First-principles data

At the r2SCAN+rVV10 level, rhombohedral CsTmS2 (space group R-3m, rhombohedral) shows a compression modulus of 50 GPa. At the r2SCAN+U level, trigonal AgNiScF6 (space group P-31c, trigonal) shows a compression modulus of 53 GPa. At the DFT-r2SCAN level, hexagonal TmPtSn (space group P-62m, hexagonal) shows a compression modulus of 125 GPa. At the DFT-r2SCAN level, tetragonal BaNi2S3 (space group P41212, tetragonal) shows a compression modulus of 58 GPa. According to DFT-r2SCAN, tetragonal SrScAu (space group P4/nmm, tetragonal) has a compression modulus of 44 GPa. According to r2SCAN+U, triclinic V4O5F7 (space group P1, triclinic) has a compression modulus of 34 GPa. At the DFT-r2SCAN level, monoclinic Zr2CoGa2 (space group C2/m, monoclinic) shows a compression modulus of 125 GPa. According to r2SCAN+rVV10, orthorhombic MnSn3Te4 (space group Cmmm, orthorhombic) has a compression modulus of 49 GPa.